Simulation summary

Crystal	Space group	System	Method	Remark	Result
RuCo2Ni2Al5	#38	-	PBEsol	-	D(E) averaged from about 0.2 eV below to about 0.2 eV above EF 0.519 states/eV per atom; spin polarization near the Fermi level 5.42 %; maximum local spin moment 0.259 μB
La3Pt2NiZnSn2	Amm2	(010) surface, 6.5 Å film	r2SCAN	-	D(E) averaged from about 0.2 eV below to about 0.2 eV above EF 0.624 states/eV per atom
RhAu3Cu4(100) slab	#12	film thickness 8.0 Å	r2SCAN+SOC	doubtful	D(E) averaged from about 0.2 eV below to about 0.2 eV above EF 0.449 states/eV per atom
MnGaSn	-	thin film exposing the (001) face, roughly 12 angstroms thick	TASK	-	D(E) averaged from about 0.2 eV below to about 0.2 eV above EF 0.401 states/eV per atom; spin polarization near the Fermi level -31.48 %; maximum local spin moment 3.679 μB
Ca2AuGa(010) slab	#38	film thickness 8.2 Å	LDA	-	D(E) averaged from about 0.2 eV below to about 0.2 eV above EF 0.868 states/eV per atom
HfNbSn2S8	#6	atomically thin sheet, number of layers: 1	rVV10	-	D(E) averaged from about 0.2 eV below to about 0.2 eV above EF 0.343 states/eV per atom
MnIr2Al4(0001) slab	#166	film thickness 13.4 Å	PBEsol+SOC	-	D(E) averaged from about 0.2 eV below to about 0.2 eV above EF 0.465 states/eV per atom; maximum local spin moment 3.046 μB; maximum absolute local orbital moment 0.048 μB
Zr2Ga(10-10) slab	#194	film thickness 12.5 Å	r2SCAN+rVV10	-	D(E) averaged from about 0.2 eV below to about 0.2 eV above EF 1.144 states/eV per atom
Cu6Al(10-11) slab	#166	film thickness 11.2 Å	BEEF-vdW	-	D(E) averaged from about 0.2 eV below to about 0.2 eV above EF 0.330 states/eV per atom
Ru3Pt2Ni(11-20) slab	#156	film thickness 8.1 Å	HISS	-	D(E) averaged from about 0.2 eV below to about 0.2 eV above EF 0.717 states/eV per atom
K2AlF6	-	thin film exposing the (10-10) face, thickness: approx. 10 Å, indexing: ordered cell, substitution: Cs for outermost K	HSE06	-	D(E) averaged from about 0.2 eV below to about 0.2 eV above EF 0.574 states/eV per atom
ScFeCo2Sb2	Pmn21	(010) surface, 8.2 Å film	LDA	-	D(E) averaged from about 0.2 eV below to about 0.2 eV above EF 0.768 states/eV per atom; spin polarization near the Fermi level 4.46 %; maximum local spin moment 2.473 μB
Ta4Pt5Zn(101) slab	#123	film thickness 11.1 Å	HSE06	-	D(E) averaged from about 0.2 eV below to about 0.2 eV above EF 0.454 states/eV per atom
TiAg2Al(110) slab	#123	film thickness 4.2 Å	r2SCAN	-	D(E) averaged from about 0.2 eV below to about 0.2 eV above EF 0.710 states/eV per atom; maximum local spin moment 1.351 μB
TiWCu(100) slab	#129	film thickness 4.7 Å	HSE06	-	D(E) averaged from about 0.2 eV below to about 0.2 eV above EF 0.459 states/eV per atom
NaAlSi(100) slab	#129	film thickness 10.3 Å	r2SCAN+D3(BJ)	-	D(E) averaged from about 0.2 eV below to about 0.2 eV above EF 0.125 states/eV per atom